Computed values

α-quartz SiO2 (space group P3221), Al on Si's site next to interstitial K, charge +1, spin 1/2, about C1 symmetry, nucleus: K with 8 O at 2.42 to 3.09 Å, part of the defect, 3.24 Å from the atom with the most spin
functional: hybrid DFT (HSE06)
remark: HSE06, which gave the structure, may spread the hole too far; the isotropic part lacks core polarization
³⁹K hyperfine tensor eigenvalue smallest in magnitude: -0.14 MHz
³⁹K hyperfine coupling, principal component of middle absolute value: -0.29 MHz
³⁹K Azz (principal hyperfine value of largest magnitude): -0.32 MHz